Calculated properties

VMo₂TaS₈ (Pmm2), neutral sulfur vacancy (Vac_S) (next to 2 Mo and 1 V), 24-atom cell, from the pure elements / BEEF-vdW (remark: doubtful: it includes the strain energy of another functional's geometry) / formation energy 2.56 eV
La₂InBi₅ (Cmmm) / HSE / density of states within about 0.4 eV of the Fermi level 0.495 states/eV per atom
Sc₆Zn₅Sn(0 1 0) slab (Cmmm), 21.3 Å film / HSEsol / calculated band gap 0.00 eV
ZrNiGa (P-62m), niobium incorporated on the zirconium sublattice (Nb_Zr), 1 in 9 / PET-OMat-S (machine-learned potential) / substitution energy 1.00 eV